Calculated properties

[transition-state theory on HSE06-D3(BJ)//r2SCAN+rVV10 with a CCSD(T) cluster correction] H-Si(110) surface with each top Si atom singly terminated, etch step (*Si)SiF3 + HF(g) → *SiH + SiF4(g) (HF breaking the last Si-Si back bond; once the site has reacted with 2 HF), 1.25 nm² cell (remark: r2SCAN+rVV10 missed its lab check on barriers): log10 of the rate of crossing the barrier in s⁻¹ (from the gas at 1 Torr, per free site, 25 °C) = -25.7, log10 of the rate of crossing the barrier in s⁻¹ (from the gas at 1 Torr, per free site, 250 °C) = -13.6, log10 of the rate of crossing the barrier in s⁻¹ (from the gas at 1 Torr, per free site, 600 °C) = -7.1, log10 of the rate constant of crossing the barrier in s⁻¹ (from the adsorbed state, 25 °C) = -19.1